{"compound": "α-AlF3(11-20)", "system": "ligand transfer F* + Al(CH3)3 → CH3* + AlF(CH3)2, which hands CH3 to a top Al atom (originally bonded to 5 F), 1.39 nm² cell", "method": "r2SCAN+rVV10", "remark": "this method missed its lab check on barriers; a higher saddle may lie on the way", "Ea from the adsorbed state [eV]": 0.31, "ΔETS (relative to the separated reactants) [eV]": -1.78, "energy barrier of the back reaction from the adsorbed products [eV]": 0.43, "overall activation barrier including product desorption (maximum energy increase from any state to a subsequent one) [eV]": 1.91}
{"compound": "silanol-terminated SiO2(101) in the α-cristobalite structure, αOH = 4.9 OH/nm² (single silanols only)", "system": "reaction O-H* + Si2H6 → O-SiH3* + SiH4 (first ligand exchange), 1.63 nm² cell", "method": "r2SCAN+rVV10", "remark": "this method missed its lab check on barriers; a lower path may exist", "Ea from the adsorbed state [eV]": 1.73, "energy of the transition state above the separated reactants [eV]": 1.39, "reverse barrier height with respect to the products in their adsorbed state [eV]": 2.63, "effective energy barrier including the desorption step (largest climb from any state to any later state) [eV]": 1.73}
{"compound": "H-terminated Ge(111)", "system": "reaction GeH2(g) + H* → GeH3* (insertion in a surface bond) at a surface Ge atom, 1.25 nm² cell", "method": "RPBE//r2SCAN+rVV10", "remark": "not checked against measurements; a barrierless path may exist", "Ea from the adsorbed state [eV]": 0.04, "energy of the transition state above the separated reactants [eV]": -0.28, "backward reaction barrier [eV]": 1.49}
{"compound": "H-covered Si(001)-2×1", "system": "reaction SiH2(g) + H* → SiH3* (insertion in a surface bond) at a surface Ge atom next to Ge, 2.36 nm² cell", "method": "r2SCAN+rVV10", "remark": "not checked against measurements; no saddle was found", "activation energy relative to the initial point of the path [eV]": 0.00}